Calculated properties

A (530)-oriented surface of SrNi5 (Cmcm) was studied in r2SCAN, where its surface energy equals 1.35 J/m2.
Within r2SCAN, a (111)-oriented surface of Ni4Si3B (Pm) (spin-paired calculation) is found to have a surface energy of 1.67 J/m2.
Within r2SCAN, a (21-34)-oriented surface of TlBiTe2 (thallium bismuth telluride) (R-3m) is found to have a surface energy of 0.26 J/m2.
A (101)-oriented surface of Cu2AuSn (Pmmn) was studied in PBEsol, where its surface energy equals 0.96 J/m2.
Within r2SCAN+rVV10, a (021)-oriented surface of CdBr2Cl3 (P1) (remark: perhaps lowered by a distortion) is found to have a surface energy of 0.24 J/m2.
A (100)-oriented surface of Cu3Sn (Pmma) was studied in PBEsol, where its surface energy equals 0.97 J/m2.
A (130)-oriented surface of BNO4 (Pbcm) was studied in r2SCAN+rVV10, where its surface energy equals 0.16 J/m2.
The (10-12) surface of TmFe2Te4 (P-3m1) was studied in r2SCAN, where its surface energy equals 0.25 J/m2.
A (110)-oriented surface of FeAl3Si2 (Pbcn) (spin-paired calculation) was studied in r2SCAN, where its surface energy equals 1.32 J/m2.
A (130)-oriented surface of Pt3Ge2 (Cmcm) was studied in r2SCAN, where its surface energy equals 1.03 J/m2.
A (110)-oriented surface of HfZn3 (Fm-3m) was studied in r2SCAN, where its surface energy equals 1.08 J/m2.
Within r2SCAN+rVV10, a (0001)-oriented surface of PbSnS2 (R-3m) is found to have a surface energy of 0.35 J/m2.
A (331)-oriented surface of LiMnAl2 (Fm-3m) was studied in r2SCAN, where its surface energy equals 1.27 J/m2.
Within r2SCAN, a (001)-oriented surface of Zr3Ta2Ga2Si (Cmcm) is found to have a surface energy of 2.32 J/m2.
Within r2SCAN+rVV10, the (11-20) surface of Sr2Sb2Te3 (R-3m) (remark: perhaps lowered by a distortion) is found to have a surface energy of 0.43 J/m2.
A (111)-oriented surface of TiFeCoSi (F-43m) was studied in r2SCAN, where its surface energy equals 2.73 J/m2.
A (111)-oriented surface of ScFeGa3 (Pm-3m) was studied in r2SCAN, where its surface energy equals 1.48 J/m2.
A (100)-oriented surface of BaCeO3 (barium cerate) (Pnma) was studied in r2SCAN, where its surface energy equals 0.91 J/m2.
Within r2SCAN, a (110)-oriented surface of ZrFeCo4Al2 (I4_1/amd) is found to have a surface energy of 2.31 J/m2.
The (0001) surface of TiNiGe (P3m1) (another cut, no spin) was studied in r2SCAN, where its surface energy equals 2.01 J/m2.
A (010)-oriented surface of Sr2Mg3ZnP4 (Pm) was studied in r2SCAN, where its surface energy equals 0.82 J/m2.
The (110) surface of BiO2 (C2/c) was studied in r2SCAN (remark: may be polar), where its surface energy equals 1.06 J/m2.
A (11-3)-oriented surface of Gd3Y13O23 (P1) was studied in r2SCAN (remark: may be polar), where its surface energy equals 1.00 J/m2.
A (101)-oriented surface of Li3Ni2RuO6 (Fddd) was studied in r2SCAN+U, where its surface energy equals 1.18 J/m2.
Within r2SCAN, the (023) surface of NbNiSi (Cmcm) is found to have a surface energy of 2.61 J/m2.
A (111)-oriented surface of ScZnIn (F-43m) was studied in r2SCAN, where its surface energy equals 1.14 J/m2.
A (10-12)-oriented surface of BaSrGe4 (P-3m1) was studied in r2SCAN, where its surface energy equals 0.62 J/m2.
Within r2SCAN, a (111)-oriented surface of KTl2ScF6 (Fm-3m) (remark: perhaps lowered by a distortion) is found to have a surface energy of 0.23 J/m2.
A (010)-oriented surface of Cd3Cr9AsS15 (Pm) was studied in r2SCAN, where its surface energy equals 0.90 J/m2.
Within r2SCAN, a (312)-oriented surface of tetragonal dimanganese boride is found to have a surface energy of 2.61 J/m2.
The (103) surface of HgBeSe2 (I-42d) was studied in r2SCAN+rVV10, where its surface energy equals 0.60 J/m2.
A (110)-oriented surface of Na4Li2Cu4SiTe7 (C222_1) was studied in r2SCAN, where its surface energy equals 0.28 J/m2.